Simulation summary

According to PBE, HfSSe in #187 (remark: doubtful) has a D(E) averaged from about 0.2 eV below to about 0.2 eV above EF of 0.141 states/eV per atom.

At the r2SCAN+SOC level, NbRe3 in #65 shows a D(E) averaged from about 0.2 eV below to about 0.2 eV above EF of 0.918 states/eV per atom and a ⟨vF⟩ of 5.192 10⁵ m/s.

According to TPSS, W2Re in #69 has a D(E) averaged from about 0.2 eV below to about 0.2 eV above EF of 0.744 states/eV per atom and a ⟨vF⟩ of 6.788 10⁵ m/s.

At the PBE level, GaAlNSb in #156 shows a D(E) averaged from about 0.2 eV below to about 0.2 eV above EF of 0.242 states/eV per atom.

According to LDA (VWN), FeCo2PdNi4 in P-4m2 has a D(E) averaged from about 0.2 eV below to about 0.2 eV above EF of 1.137 states/eV per atom, a spin polarisation of the electronic states near the Fermi level of -66.99 % and a max. atomic spin moment ms of 2.609 μB.

At the PBE level, LiTaF3 in #194 (uniaxially strained by -2.4% along [1-100], zero transverse strain) shows a D(E) averaged from about 0.2 eV below to about 0.2 eV above EF of 0.888 states/eV per atom, an energy difference ΔE with respect to the unstrained lattice of 1.373 meV/atom and a σ (uniaxial, tension positive) of -1.183 GPa.

At the PBE level, Ni2P in #225 shows a D(E) averaged from about 0.2 eV below to about 0.2 eV above EF of 0.843 states/eV per atom and a ⟨vF⟩ of 4.409 10⁵ m/s.

According to GFN1-xTB (tight binding), NbWS3Se in #156 (+1% [11-20] uniaxial strain) has a D(E) averaged from about 0.2 eV below to about 0.2 eV above EF of 0.776 states/eV per atom, an energy difference ΔE with respect to the unstrained lattice of 0.795 meV/atom and a σ (uniaxial, tension positive) of 1.390 GPa.